{"formula": "amorphous InGaZnO4 (cooled at 3 K/ps)", "case": "In atom (with a share of the trapped electrons; neighbours O at 2.14, 2.29 and 2.37 Å; H at 2.16 Å; nearest metal In at 2.96 Å; 1.62 Å from the defect) at an O vacancy holding one H (charge -1; as H on metal; the missing O was bonded to 3 In; nearest metals In at 1.6 Å, In at 2.1 Å, In at 2.2 Å, Ga at 2.9 Å and Ga at 3.5 Å)", "xc": "LAK ΔSCF on r²SCAN geometries", "remark": "not checked against measurements; a learned potential made the glass; metals trap two of the electrons, and in HSE06 such forms are almost never as stable as charge +1; without the cell's charged background, about 0.2 eV higher per unit of positive charge", "In 3d XPS binding energy shift vs. the mean over In atoms in the defect-free film [eV]": -0.35}